Calculated properties

When the (100) surface of InGaSb2 (Pmn21) (4.4 Å film) is calculated with PBEsol, the average nearest-neighbor distance is 2.650 Å, the vertical distance between the film's topmost and bottommost nuclei is 2.984 Å and the shortest interatomic distance is 2.600 Å.
When FeNiB (110) (Fmmm) (7.1 Å thick) is calculated with PBEsol, the average nearest-neighbor distance is 2.029 Å, the vertical distance between the film's topmost and bottommost nuclei is 6.396 Å and the shortest interatomic distance is 1.927 Å.
We ran PBE on omega-titanium (0001) (10.4 Å thick) and found that its average nearest-neighbor distance is 2.706 Å, its vertical distance between the film's topmost and bottommost nuclei is 8.178 Å and its shortest interatomic distance is 2.640 Å.
When ZnSiSb₂ (112̄0) (R3m) (10.7 Å thick) is calculated with PBEsol, the average nearest-neighbor distance is 2.551 Å, the vertical distance between the film's topmost and bottommost nuclei is 9.521 Å and the shortest interatomic distance is 2.482 Å.
When MgCuO₃ (0001) (R3̄) (4.6 Å thick) is calculated with r2SCAN, the average nearest-neighbor distance is 1.904 Å, the vertical distance between the film's topmost and bottommost nuclei is 2.990 Å and the shortest interatomic distance is 1.901 Å.
When α-gallium oxide (0001) (9.0 Å thick) is calculated with r2SCAN, the average nearest-neighbor distance is 1.878 Å, the vertical distance between the film's topmost and bottommost nuclei is 6.956 Å and the shortest interatomic distance is 1.779 Å.
We ran PBE on a thin film exposing the (100) face of IrO₂ (iridium oxide) (thickness of about 11 Å, with substitution of the outermost O by Se) and found that its average nearest-neighbor distance is 2.022 Å, its vertical height h between the lowest and highest atoms is 12.23 Å and its minimum distance d_min from a substitution site to any atom in the rest of the slab is 2.312 Å.
We ran PBEsol on the (001) facet of TaSi₂ (tantalum disilicide) (I4/mmm) (16.3 Å thick) and found that its average nearest-neighbor distance is 2.595 Å, its vertical distance between the film's topmost and bottommost nuclei is 14.44 Å and its shortest interatomic distance is 2.521 Å.
When TiAlO₃ (112̄0) (R3c) (9.9 Å thick) is calculated with PBEsol, the average nearest-neighbor distance is 1.868 Å, the vertical distance between the film's topmost and bottommost nuclei is 9.190 Å and the shortest interatomic distance is 1.789 Å.
When a thin film exposing the (010) face of FeNiB₂ (roughly 9 angstroms thick, using the ordered phase's crystallographic axes, outermost iron atoms replaced by manganese) is calculated with PBEsol, the average nearest-neighbor distance is 1.925 Å, the vertical height h between the lowest and highest atoms is 7.519 Å and the minimum distance d_min from a substitution site to any atom in the rest of the slab is 2.096 Å.
We ran PBE on a thin film exposing the (100) face of SnBi (thickness of about 9 Å, with substitution of the outermost Sn by In) and found that its average nearest-neighbor distance is 3.156 Å, its vertical height h between the lowest and highest atoms is 6.185 Å and its minimum distance d_min from a substitution site to any atom in the rest of the slab is 3.189 Å.
When ε-iron monosilicide (001) (P2₁3) (6.6 Å thick) is calculated with PBEsol, the average nearest-neighbor distance is 2.290 Å, the vertical distance between the film's topmost and bottommost nuclei is 5.146 Å and the shortest interatomic distance is 2.264 Å.
We ran PBE on the (010) facet of InSb (indium antimonide) (Pmmn) (6.1 Å thick) and found that its average nearest-neighbor distance is 2.978 Å, its vertical distance between the film's topmost and bottommost nuclei is 3.808 Å and its shortest interatomic distance is 2.978 Å.
We ran PBEsol on In₅P₃As₂ (100) (I4̄m2) (6.3 Å thick) and found that its average nearest-neighbor distance is 2.560 Å, its vertical distance between the film's topmost and bottommost nuclei is 4.827 Å and its shortest interatomic distance is 2.525 Å.
We ran PBE on a (110) film of Ni2HgSi (about 8 Å thick (on the ordered crystal's own axes), with In for the outermost Hg) and found that its average nearest-neighbor distance is 2.440 Å, its vertical height h between the lowest and highest atoms is 6.987 Å and its minimum distance d_min from a substitution site to any atom in the rest of the slab is 2.959 Å.
We ran PBE on the (11-20) surface of LiMnS2 (R-3m) (5.3 Å film) (remark: not the ground state) and found that its average nearest-neighbor distance is 2.383 Å, its vertical distance between the film's topmost and bottommost nuclei is 3.462 Å and its shortest interatomic distance is 2.327 Å.
When GeAlAsSe (110) (P4/mmm) (11.0 Å thick) is calculated with PBE, the average nearest-neighbor distance is 2.594 Å, the vertical distance between the film's topmost and bottommost nuclei is 8.389 Å and the shortest interatomic distance is 2.554 Å.
When a (10-10) film of InAs (about 8 Å thick, with Sb for the outermost As) is calculated with PBE, the average nearest-neighbor distance is 2.708 Å, the vertical height h between the lowest and highest atoms is 6.298 Å and the minimum distance d_min from a substitution site to any atom in the rest of the slab is 2.781 Å.
When InGa₂Sb₃ (010) (Cm) (20.2 Å thick) is calculated with r2SCAN, the average nearest-neighbor distance is 2.678 Å, the vertical distance between the film's topmost and bottommost nuclei is 18.49 Å and the shortest interatomic distance is 2.632 Å.
We ran r2SCAN on Al₃NPAs (112̄0) (P3m1) (7.3 Å thick) and found that its average nearest-neighbor distance is 2.100 Å, its vertical distance between the film's topmost and bottommost nuclei is 6.572 Å and its shortest interatomic distance is 1.809 Å.
When Cd₂Sn₃O₈ (100) (C2/m) (10.6 Å thick) is calculated with r2SCAN, the average nearest-neighbor distance is 2.074 Å, the vertical distance between the film's topmost and bottommost nuclei is 8.395 Å and the shortest interatomic distance is 2.039 Å.
When the (010) surface of MgCdZn2Te4 (Cm) (9.0 Å film) is calculated with PBE, the average nearest-neighbor distance is 2.679 Å, the vertical distance between the film's topmost and bottommost nuclei is 7.330 Å and the shortest interatomic distance is 2.615 Å.
When TaWGe₂Si₂ (100) (C2/m) (8.2 Å thick) is calculated with PBE, the average nearest-neighbor distance is 2.609 Å, the vertical distance between the film's topmost and bottommost nuclei is 6.951 Å and the shortest interatomic distance is 2.524 Å.
We ran PBE on a thin film exposing the (101̄0) face of MnZnTe₂ (thickness of about 11 Å, with substitution of the outermost Te by Se) and found that its average nearest-neighbor distance is 2.782 Å, its vertical height h between the lowest and highest atoms is 9.120 Å and its minimum distance d_min from a substitution site to any atom in the rest of the slab is 2.685 Å.
When Li₂MgCd (110) (Fm3̄m) (9.5 Å thick) is calculated with PBE, the average nearest-neighbor distance is 2.913 Å, the vertical distance between the film's topmost and bottommost nuclei is 7.840 Å and the shortest interatomic distance is 2.906 Å.
When a 2D sheet of ZrSnS₂Se₂ (Pm) (2-layer slab) is calculated with PBE+D3(BJ), the average nearest-neighbor distance is 2.581 Å, the vertical height h between the lowest and highest atoms is 9.138 Å and the average layer spacing d_avg is 6.015 Å.
We ran PBE on a thin film exposing the (100) face of GaSn (thickness of about 11 Å, with substitution of the outermost Sn by Ge) and found that its average nearest-neighbor distance is 2.772 Å, its vertical height h between the lowest and highest atoms is 7.948 Å and its minimum distance d_min from a substitution site to any atom in the rest of the slab is 2.691 Å.
We ran PBE on beta-TaNO (001) (10.3 Å thick) and found that its average nearest-neighbor distance is 1.979 Å, its vertical distance between the film's topmost and bottommost nuclei is 9.939 Å and its shortest interatomic distance is 1.920 Å.
When CoNi₂ (0001) (P3̄m1) (12.0 Å thick) is calculated with PBEsol, the average nearest-neighbor distance is 2.426 Å, the vertical distance between the film's topmost and bottommost nuclei is 9.940 Å and the shortest interatomic distance is 2.417 Å.
When TiGeSi (001) (C2/c) (8.6 Å thick) is calculated with PBEsol, the average nearest-neighbor distance is 2.528 Å, the vertical distance between the film's topmost and bottommost nuclei is 6.824 Å and the shortest interatomic distance is 2.442 Å.
We ran PBEsol on the (100) facet of Pt₂Si (diplatinum silicide) (I4/mmm) (3.9 Å thick) and found that its average nearest-neighbor distance is 2.410 Å, its vertical distance between the film's topmost and bottommost nuclei is 1.946 Å and its shortest interatomic distance is 2.410 Å.
We ran PBE on HfZrNbN₃ (010) (Imm2) (6.8 Å thick) and found that its average nearest-neighbor distance is 2.181 Å, its vertical distance between the film's topmost and bottommost nuclei is 4.760 Å and its shortest interatomic distance is 2.033 Å.